Simulation summary

orthorhombic NiSi (nickel monosilicide) [Pnma], $\mathrm{Os_{i}}$ diffusion, c > a > b
functional: r2SCAN
Bader charge of Os (at the transition state): -2.13 e
magnetic moment of Os (at the transition state): 0 μB
relaxation volume (at the transition state): 25.9 Å³
shortest Os-Si distance (at the transition state): 2.24 Å
shortest Os-Ni distance (at the transition state): 2.47 Å

tetragonal CuAl$_{2}$ (copper dialuminide) [I4/mcm], $\mathrm{Os_{Al}}$
functional: r2SCAN
Bader charge of Os: -2.27 e
magnetic moment of Os: 0 μB
relaxation volume: -5.4 Å³
shortest Os-Al distance: 2.47 Å
shortest Os-Cu distance: 2.72 Å

hexagonal MoC (molybdenum monocarbide) [P$\bar{6}$m2], $\mathrm{Os_{Mo}}$
functional: r2SCAN
Bader charge of Os: 0.66 e
magnetic moment of Os: 0 μB
relaxation volume: -1.3 Å³
shortest Os-C distance: 2.17 Å
shortest Os-Mo distance: 2.82 Å

cubic Mo$_{3}$Si (trimolybdenum silicide) [Pm$\bar{3}$n], $\mathrm{Os_{i}}$ diffusion
functional: r2SCAN
Bader charge of Os (in the lowest state): -1.41 e
magnetic moment of Os (in the lowest state): 0 μB
relaxation volume (in the lowest state): 24.3 Å³
shortest Os-Si distance (in the lowest state): 2.32 Å
shortest Os-Mo distance (in the lowest state): 2.65 Å